DFT results

1. monoclinic Sn<sub>6</sub>S<sub>2</sub>SeTe<sub>3</sub> (space group C2/m, #12), point defect Po<sub>Te</sub> (site 2 of 2), 1/9 substitution: mBEEF calculated energy gap between occupied and unoccupied states 0.000 eV
2. monoclinic Cd<sub>6</sub>S<sub>5</sub>Se (space group P2/m, #10): DFT-LDA calculated energy gap between occupied and unoccupied states 0.000 eV
3. tetragonal KAuC<sub>2</sub> (space group P4/mmm, #123), neutral point defect C<sub>Au</sub>, supercell of 32 atoms: r2SCAN meta-GGA calculated energy gap between occupied and unoccupied states 0.727 eV
4. hexagonal K<sub>3</sub>Bi (space group P6<sub>3</sub>/mmc, #194), point defect Te<sub>Bi</sub>, 1/6 substitution: SCAN calculated energy gap between occupied and unoccupied states 0.000 eV
5. orthorhombic K<sub>2</sub>As<sub>3</sub> (space group Fmmm, #69), neutral point defect V<sub>As</sub> (site 1 of 2), supercell of 30 atoms: M08-HX calculated energy gap between occupied and unoccupied states 1.988 eV, net spin magnetic moment per cell 1 μ_B, maximum atom-resolved spin moment 0.184 μ_B
6. tetragonal CsSrCl<sub>3</sub> (space group P4/mbm, #127), point defect Se<sub>Cl</sub> (2-fold site), 1/18 substitution: M05-2X calculated energy gap between occupied and unoccupied states 4.468 eV, net spin magnetic moment per cell 1 μ_B
7. trigonal TlGeSbBr<sub>6</sub> (space group P312, #149), neutral point defect V<sub>Br</sub>, supercell of 27 atoms: GW (G0W0 from r2SCAN) calculated energy gap between occupied and unoccupied states 1.822 eV
8. monoclinic Ga<sub>5</sub>Al<sub>3</sub>N<sub>4</sub>P<sub>4</sub> (space group Pm, #6), point defect As<sub>P</sub> (site 2 of 4), 1/8 substitution: GGA-PBEsol calculated energy gap between occupied and unoccupied states 0.000 eV